First-principles data

| crystal | symmetry | system | method | remark | result |
|---|---|---|---|---|---|
| orthorhombic dinickel silicide (Ni2Si) | Pnma | one F atom captured by the Si monovacancy, fluorine with 10 Ni in its first coordination shell | r²SCAN+rVV10 on rescaled r²SCAN geometries | not checked against measurements | vacancy trapping energy of interstitial fluorine neglecting zero-point energy (positive when trapping is favorable) 2.17 eV; F–vacancy binding energy (relative to interstitial F, positive for attraction, with r2SCAN ZPE correction) 2.20 eV |
| TaSi2 | P6222 | F trapped at a vacancy of Ta, F next to 2 Si | r2SCAN meta-GGA | not checked against measurements | vacancy trapping energy of interstitial fluorine neglecting zero-point energy (positive when trapping is favorable) 2.37 eV; interstitial F–vacancy binding energy including zero-point energy (positive = attractive) 2.40 eV |